Calculated properties

compound & system & theory & remark & quadrupole coupling C_Q of ¹⁷O [MHz] & field-gradient asymmetry η \\
\hline
amorphous InGaZnO4 of low density (4.75 g/cm³) & O atom (bonded to 2 In and 1 Ga; 3.57 Å from the defect) at an O vacancy (charge 0; the missing O was bonded to 3 In; nearest metals In at 1.8 Å, In at 1.9 Å, In at 2.3 Å, Ga at 3.2 Å and Zn at 3.6 Å) & DFT (r2SCAN) & such values missed their lab check; a learned potential made the glass & 5.14 & 0.59 \\